| Crystal | Space group | Theory | Result |
|---|---|---|---|
| LiFeF4 | R-3 | DFT-r2SCAN | calculated density 3.54 g cm⁻³; formation energy with respect to competing phases 43 meV per atom; cohesive energy E$_{c}$ 4.39 eV/atom |
| GdNiIr$_{4}$ | P6$_{3}$/mmc | DFT-r2SCAN | net magnetic moment μ 1.1 μB per atom |
| TiMoB$_{4}$ | P6/mmm | DFT-r2SCAN | B$_{0}$ 289 GPa |
| Sc2Ni2Pb | P4/mbm | DFT-r2SCAN | average volume per atom 17 Å^3/atom |